r2SCAN+rVV10, harmonic run on In9Mg [#123] finished: lowest optical phonon frequency ω_opt(Γ) in r2SCAN (< 0 if imaginary) = 11 cm-1, highest Γ-point phonon frequency without LO-TO splitting (r2SCAN) = 198 cm-1, min. cell-doubling phonon freq. (r2SCAN, imaginary as negative) = 3 cm-1, maximum phonon frequency (r2SCAN) = 228 cm-1